* clean W(110) surface, reaction [C4H9S]* + SiH(NMe2)3 → NMe2* + [C4H9S]SiH(NMe2)2 (SiH(NMe2)3 = tris(dimethylamino)silane) at a full inhibitor layer of butanethiol (bound by BuSH → C4H9S* + ½ H2; 6.1 per nm²), less one molecule per cell,, lateral cell area 1.48 nm², under 10 Pa of gas: transition-state theory on r2SCAN+rVV10 (remark: not checked against measurements; from a constrained structure, not a true saddle; the final products' energy is unknown; the reference layer relaxed to a lower form; with estimated vibrations) log10 of the net rate per site in s⁻¹, ignoring competing reactions (150 °C) -51.0, log10 of the net rate per site in s⁻¹, ignoring competing reactions (250 °C) -42.1, log10 of the net rate per site in s⁻¹, ignoring competing reactions (350 °C) -35.9
* amorphous SiO2 with 4.1 OH per nm², reaction O-H* + GaMe3 → O-GaMe2* + CH4 (GaMe3 = trimethylgallium) at a full inhibitor layer of (dimethylamino)trimethylsilane (bound by SiMe3(NMe2) + H* → SiC3H9* + C2H7N; 2.8 per nm²), 1.45 nm² cell, gas at 10 Pa: transition-state theory on HSE06-D3(BJ)//r2SCAN+rVV10 (remark: not checked against measurements; one patch of a glass that a learned potential made; the slab has a lower form; with estimated vibrations) log10 of the net rate per site in s⁻¹, ignoring competing reactions (150 °C) -17.0, log10 of the net rate per site in s⁻¹, ignoring competing reactions (250 °C) -14.3, log10 of the net rate per site in s⁻¹, ignoring competing reactions (350 °C) -12.5
* hydroxylated (-111) surface of monoclinic HfO2 with terminal and bridging OH coverages of 2.3 and 2.3 nm⁻², respectively, reaction Hf(NEtMe)4 → Hf(NEtMe)3* + NEtMe* (with further changes of bonds; Hf(NEtMe)4 = tetrakis(ethylmethylamido)hafnium), lateral cell area 1.31 nm², under 10 Pa of gas: transition-state theory on rev-vdW-DF2//r2SCAN+rVV10 (remark: this method missed its lab check on sticking probabilities; crowded by its periodic images; other bonds change too; the product can fall back, so it assumes a further step that takes 1 s; with estimated vibrations) log10 of the net rate per site in s⁻¹, ignoring competing reactions (150 °C) 2.2, log10 of the net rate per site in s⁻¹, ignoring competing reactions (250 °C) 0.0, log10 of the net rate per site in s⁻¹, ignoring competing reactions (350 °C) -1.5, log10 of the net rate per site in s⁻¹, ignoring competing reactions (450 °C) -3.5
* clean Ru(0001) surface, reaction Ir(MeCp)(chd) → C12H14Ir* + H* (by C-H scission; Ir(MeCp)(chd) = (1,3-cyclohexadiene)(methylcyclopentadienyl)iridium), lateral cell area 1.01 nm², under 10 Pa of gas: transition-state theory on r2SCAN+rVV10 (remark: this method missed its lab check on sticking probabilities; a higher saddle may lie on the way; assumes that the H is carried off; crowded by its periodic images; the adsorbed molecule has a nearly broken bond; with estimated vibrations) log10 of the net rate per site in s⁻¹, ignoring competing reactions (150 °C) 0.3, log10 of the net rate per site in s⁻¹, ignoring competing reactions (250 °C) 2.9, log10 of the net rate per site in s⁻¹, ignoring competing reactions (350 °C) 4.0, log10 of the net rate per site in s⁻¹, ignoring competing reactions (450 °C) 4.0
* clean (100) surface of TiN, reaction GaMe3 → GaMe2* + Me* (GaMe3 = trimethylgallium) at a full inhibitor layer of butanethiol (bound by BuSH → C4H9S* + ½ H2; 5.6 per nm²), less one molecule per cell,, lateral cell area 1.78 nm², under 10 Pa of gas: transition-state theory on r2SCAN+rVV10 (remark: not checked against measurements; from a constrained structure, not a true saddle; the inhibitors move aside, over an unknown barrier; the product can fall back, so it assumes a further step that takes 1 s; the reference layer relaxed to a lower form; with estimated vibrations) log10 of the net rate per site in s⁻¹, ignoring competing reactions (150 °C) -21.4, log10 of the net rate per site in s⁻¹, ignoring competing reactions (250 °C) -20.2, log10 of the net rate per site in s⁻¹, ignoring competing reactions (350 °C) -19.4
* clean Cu(111) surface, reaction Ru(EtCp)2 → Ru(EtCp)* + EtCp* (Ru(EtCp)2 = bis(ethylcyclopentadienyl)ruthenium) at a full inhibitor layer of octylphosphonic acid (bound by OctPO3H2 → PC8H18O3* + ½ H2; 5.4 per nm²), less one molecule per cell,, lateral cell area 1.48 nm², under 10 Pa of gas: transition-state theory on rev-vdW-DF2//r2SCAN+rVV10 (remark: not checked against measurements; a surface atom is drawn up, over an unknown barrier; an inhibitor lifts off the surface, over an unknown barrier; from a constrained structure, not a true saddle; includes a rearrangement of the surface; the final products' energy is unknown; the inhibitors move aside, over an unknown barrier; the reference layer relaxed to a lower form; with estimated vibrations) log10 of the net rate per site in s⁻¹, ignoring competing reactions (150 °C) -51.0, log10 of the net rate per site in s⁻¹, ignoring competing reactions (250 °C) -41.4, log10 of the net rate per site in s⁻¹, ignoring competing reactions (350 °C) -34.8
* F/NH-terminated amorphous Si3N4 (4.3 F nm⁻², 4.3 NH nm⁻²), reaction Mo(PhEt)2 → Mo(PhEt)* + PhEt (Mo(PhEt)2 = bis(ethylbenzene)molybdenum), lateral cell area 1.16 nm², under 10 Pa of gas: transition-state theory on HSE06-D3(BJ)//r2SCAN+rVV10 (remark: r2SCAN+rVV10 missed its lab check on sticking probabilities; a lower path may exist; a structure isn't fully relaxed; an upper limit; crowded by its periodic images; from a constrained structure, not a true saddle; its edge-sharing tetrahedra may be unusually reactive; one patch of a glass that a learned potential made; the slab has a lower form; with estimated vibrations) log10 of the net rate per site in s⁻¹, ignoring competing reactions (150 °C) -15.6, log10 of the net rate per site in s⁻¹, ignoring competing reactions (250 °C) -13.2, log10 of the net rate per site in s⁻¹, ignoring competing reactions (350 °C) -11.5, log10 of the net rate per site in s⁻¹, ignoring competing reactions (450 °C) -10.3
* a-Al2O3 with a surface OH coverage of 7.2 per nm², reaction O-H* + MoO2Cl2 → O-MoO2Cl* + HCl at a full inhibitor layer of trimethoxy(phenyl)silane (bound by SiPh(OMe)3 + H* → SiC8H11O2* + CH4O; 1.8 per nm²), lateral cell area 1.11 nm², under 10 Pa of gas: transition-state theory on ωB97M-V//r2SCAN+rVV10 (remark: not checked against measurements; one patch of a glass that a learned potential made; the slab has a lower form; with estimated vibrations) log10 of the net rate per site in s⁻¹, ignoring competing reactions (250 °C) -0.4, log10 of the net rate per site in s⁻¹, ignoring competing reactions (400 °C) -0.7, log10 of the net rate per site in s⁻¹, ignoring competing reactions (550 °C) -0.8
* NH2- and H-passivated Si(100)-(2×1) with one of each on every dimer and the NH2 groups lined up on a single side of the row, reaction Mo(CO)6 → Mo(CO)5* + CO, lateral cell area 1.18 nm², under 10 Pa of gas: transition-state theory on rev-vdW-DF2//r2SCAN+rVV10 (remark: this method missed its lab check on sticking probabilities) log10 of the net rate per site in s⁻¹, ignoring competing reactions (150 °C) -11.6, log10 of the net rate per site in s⁻¹, ignoring competing reactions (250 °C) -9.4, log10 of the net rate per site in s⁻¹, ignoring competing reactions (350 °C) -7.9, log10 of the net rate per site in s⁻¹, ignoring competing reactions (450 °C) -6.8
* amorphous Ta2O5 with 4.7 OH per nm², carrying the product of O-H* + MoO2Br2 → O-MoO2Br* + HBr, reaction MoO2Br* + H2 → MoHOBr(OH)*, 1.27 nm² cell, gas at 10 Pa: transition-state theory on HSE06-D3(BJ)//r2SCAN+rVV10 (remark: not checked against measurements; one patch of a glass that a learned potential made; the precursor's own reaction is doubtful; the product can fall back, so it assumes a further step that takes 1 s; the reference surface relaxed to a lower form; the slab has a lower form; with estimated vibrations) log10 of the net rate per site in s⁻¹, ignoring competing reactions (150 °C) -16.4, log10 of the net rate per site in s⁻¹, ignoring competing reactions (250 °C) -15.5, log10 of the net rate per site in s⁻¹, ignoring competing reactions (350 °C) -14.9, log10 of the net rate per site in s⁻¹, ignoring competing reactions (450 °C) -14.4
* clean Mo(110) surface, reaction [C6H6N]* + Si(OH)(OtBu)3 → OH* + [C6H6N]Si(OtBu)3* (Si(OH)(OtBu)3 = tris(tert-butoxy)(hydroxy)silane) at a full inhibitor layer of aniline (bound by aniline → C6H6N* + ½ H2; 2.6 per nm²), lateral cell area 1.54 nm², under 10 Pa of gas: transition-state theory on optB88-vdW//r2SCAN+rVV10 (remark: not checked against measurements; the product can fall back, so it assumes a further step that takes 1 s; with estimated vibrations) log10 of the net rate per site in s⁻¹, ignoring competing reactions (150 °C) -19.1, log10 of the net rate per site in s⁻¹, ignoring competing reactions (250 °C) -16.2, log10 of the net rate per site in s⁻¹, ignoring competing reactions (350 °C) -14.2
* rutile SnO2(110) bearing 4.7 on-top (terminal) OH and 4.7 bridging OH per square nanometre, reaction O-H* + Hf(NMe2)4 → O-Hf(NMe2)3* + HNMe2 (Hf(NMe2)4 = tetrakis(dimethylamido)hafnium), lateral cell area 1.29 nm², under 10 Pa of gas: transition-state theory on r2SCAN+rVV10 (remark: this method missed its lab check on sticking probabilities; a lower, reacted state exists; an electron probably moves on adsorption; an upper limit; includes a surface proton's move; no saddle was found; sensitive to the slab's thickness) log10 of the net rate per site in s⁻¹, ignoring competing reactions (150 °C) 4.1, log10 of the net rate per site in s⁻¹, ignoring competing reactions (250 °C) 4.1, log10 of the net rate per site in s⁻¹, ignoring competing reactions (350 °C) 4.0, log10 of the net rate per site in s⁻¹, ignoring competing reactions (450 °C) 4.0
* wurtzite-phase ZnO(0001) hydroxylated to a coverage of 5.6 bridge-bonded OH per nm², reaction HfCl4 → HfCl3* + Cl* at a full inhibitor layer of aniline (bound by aniline + OH* → C6H6N* + H2O; 4.9 per nm²), less one molecule per cell,, lateral cell area 1.44 nm², under 10 Pa of gas: transition-state theory on r2SCAN+rVV10 (remark: not checked against measurements; a product has no bond to the surface, and might desorb; a surface atom is drawn up, over an unknown barrier; from a constrained structure, not a true saddle; other bonds change too; the polar slab has an unscreened field; the top may be a constrained point on the way into the layer; with estimated vibrations) log10 of the net rate per site in s⁻¹, ignoring competing reactions (150 °C) -6.6, log10 of the net rate per site in s⁻¹, ignoring competing reactions (250 °C) -5.5, log10 of the net rate per site in s⁻¹, ignoring competing reactions (350 °C) -4.8
* wurtzite CoO(0001) with 5.7 bridging OH per nm² (a model of cobalt's native oxide), reaction O-[C6H11]* + MoO2Cl2 → O-MoOCl2(O[C6H11])* at a full inhibitor layer of 3-hexyne (bound by hexyne + H* → C6H11*; 2.8 per nm²), less one molecule per cell,, 1.40 nm² cell, gas at 10 Pa: transition-state theory on optB88-vdW//r2SCAN+rVV10 (remark: not checked against measurements; an unconfirmed saddle; its electronic state is in doubt; other bonds change too; the product can fall back, so it assumes a further step that takes 1 s; this method nearly closes the oxide's gap; with estimated vibrations) log10 of the net rate per site in s⁻¹, ignoring competing reactions (250 °C) -5.6, log10 of the net rate per site in s⁻¹, ignoring competing reactions (400 °C) -3.0, log10 of the net rate per site in s⁻¹, ignoring competing reactions (550 °C) -3.0
* amorphous TiO2 with 4.1 OH/nm² after O-H* + Mo(cht)(CO)3 → O-Mo(CO)3(cht·H)*, reaction Mo(CO)3(cht·H)* + H2 → MoH(CO)3(cht·H)* + H* (with that H on an atom that held the fragment), lateral cell area 1.46 nm², under 10 Pa of gas: transition-state theory on rev-vdW-DF2//r2SCAN+rVV10 (remark: not checked against measurements; a higher saddle may lie on the way; one patch of a glass that a learned potential made; the product can fall back, so it assumes a further step that takes 1 s; with estimated vibrations) log10 of the net rate per site in s⁻¹, ignoring competing reactions (150 °C) -8.7, log10 of the net rate per site in s⁻¹, ignoring competing reactions (250 °C) -8.2, log10 of the net rate per site in s⁻¹, ignoring competing reactions (350 °C) -7.8, log10 of the net rate per site in s⁻¹, ignoring competing reactions (450 °C) -7.6
* native oxide of molybdenum, modeled as amorphous MoO3 with 4.1 OH per nm², reaction [C2H5O]* + MoO2Cl2 → Cl* + [C2H5O]MoO2Cl at a full inhibitor layer of ethanol (bound by EtOH + OH* → C2H5O* + H2O; 3.4 per nm²), less one molecule per cell,, lateral cell area 1.46 nm², under 10 Pa of gas: transition-state theory on optB88-vdW//r2SCAN+rVV10 (remark: not checked against measurements; from a constrained structure, not a true saddle; in the adsorbed product the ligand only bridges to the surface; one patch of a glass that a learned potential made; the constraint may raise the top; the products lie above the transition state; with estimated vibrations) log10 of the net rate per site in s⁻¹, ignoring competing reactions (250 °C) 2.5, log10 of the net rate per site in s⁻¹, ignoring competing reactions (400 °C) 1.9, log10 of the net rate per site in s⁻¹, ignoring competing reactions (550 °C) 1.4
* clean (110) surface of NiAl, reaction MoO2Cl2 → MoO2Cl2* (between the inhibitors) at a full inhibitor layer of butanethiol (bound by BuSH → C4H9S* + ½ H2; 6.5 per nm²), less one molecule per cell,, lateral cell area 0.92 nm², under 10 Pa of gas: transition-state theory on optB88-vdW//r2SCAN+rVV10 (remark: not checked against measurements; from a constrained structure, not a true saddle; the adsorbed precursor is ionized, so this holds only at about one per cell; the reference layer relaxed to a lower form; the top may be a constrained point on the way into the layer; with estimated vibrations) log10 of the net rate per site in s⁻¹, ignoring competing reactions (250 °C) -0.7, log10 of the net rate per site in s⁻¹, ignoring competing reactions (400 °C) -0.7, log10 of the net rate per site in s⁻¹, ignoring competing reactions (550 °C) -1.9
* hydroxylated hexagonal La2O3(0001) slab with a surface OH concentration of 10.0 nm⁻², reaction [C4H9S]* + Ru(tmm)(CO)3 → [C4H9S]Ru(tmm)(CO)2* + CO (Ru(tmm)(CO)3 = tricarbonyl(trimethylenemethane)ruthenium) at a full inhibitor layer of butanethiol (bound by BuSH + OH* → C4H9S* + H2O; 5.8 per nm²), less one molecule per cell,, lateral cell area 1.20 nm², under 10 Pa of gas: transition-state theory on ωB97M-V//r2SCAN+rVV10 (remark: not checked against measurements; a higher saddle may lie on the way; a spectator ligand has slipped on or left its metal; an unconfirmed saddle; other bonds change too; the slab has a lower form; the surface has many forms, and lower ones may exist; with estimated vibrations) log10 of the net rate per site in s⁻¹, ignoring competing reactions (150 °C) -33.2, log10 of the net rate per site in s⁻¹, ignoring competing reactions (250 °C) -27.1, log10 of the net rate per site in s⁻¹, ignoring competing reactions (350 °C) -22.9
* hydroxylated monoclinic ZrO2(-111), with 4.5 bridging OH per nm², carrying the product of O-H* + Mo(MeCp)(CO)2(NO) → O-Mo(CO)2(NO)* + MeCpH, reaction Mo(CO)2(NO)* + H2 → MoH(CO)2(NO)* + H* (with that H on an atom that held the fragment), lateral cell area 1.33 nm², under 10 Pa of gas: transition-state theory on HSE06-D3(BJ)//r2SCAN+rVV10 (remark: not checked against measurements; the product can fall back, so it assumes a further step that takes 1 s; the reference surface relaxed to a lower form) log10 of the net rate per site in s⁻¹, ignoring competing reactions (150 °C) -2.0, log10 of the net rate per site in s⁻¹, ignoring competing reactions (250 °C) -1.3, log10 of the net rate per site in s⁻¹, ignoring competing reactions (350 °C) -2.4, log10 of the net rate per site in s⁻¹, ignoring competing reactions (450 °C) -3.5
* disordered RuO2/Ru(0001) with 3.8 OH nm⁻², a stand-in for ruthenium's native oxide, reaction C4H9S* + H2O → BuSH + OH* at a full inhibitor layer of butanethiol (bound by BuSH + OH* → C4H9S* + H2O; 3.8 per nm²), lateral cell area 1.57 nm², under 10 Pa of gas: transition-state theory on rev-vdW-DF2//r2SCAN+rVV10 (remark: r2SCAN+rVV10 missed its lab check on layers' densities and losses; a higher saddle may lie on the way; a structure isn't fully relaxed; its electronic state is in doubt; one patch of a glass that a learned potential made; the loss may only thin the layer) log10 of the net rate per site in s⁻¹, ignoring competing reactions (150 °C) -12.4, log10 of the net rate per site in s⁻¹, ignoring competing reactions (250 °C) -9.8, log10 of the net rate per site in s⁻¹, ignoring competing reactions (350 °C) -8.1, log10 of the net rate per site in s⁻¹, ignoring competing reactions (450 °C) -6.8
* Si0.5Ge0.5(100) with OH on each dimer's Si and H on its Ge, on alternate sides of the row, reaction Ge-H* + MoOCl4 → Ge-Cl* + MoHOCl3, lateral cell area 1.22 nm², under 10 Pa of gas: transition-state theory on optB88-vdW//r2SCAN+rVV10 (remark: r2SCAN+rVV10 missed its lab check on sticking probabilities; an electron probably moves on adsorption; one random arrangement of the alloy; with estimated vibrations) log10 of the net rate per site in s⁻¹, ignoring competing reactions (150 °C) 0.3, log10 of the net rate per site in s⁻¹, ignoring competing reactions (250 °C) 2.6, log10 of the net rate per site in s⁻¹, ignoring competing reactions (350 °C) 3.8, log10 of the net rate per site in s⁻¹, ignoring competing reactions (450 °C) 3.9